Calculated properties

We ran r2SCAN+rVV10 on monoclinic CuLa2Te4 (P2_1) and found that its crystallographic density Dx is 6.69 g cm⁻³, its E_compound − E_competing phases is 39 meV atom⁻¹, its energy of cohesion is 4.60 eV per atom and its electronic density of states at the Fermi level N(EF) is 0.07 per eV per atom. When Cu0.5LaTe2 (alloy, orthorhombic, Pbcm) is measured, the density is 6.84 g/cm³ (X-ray density).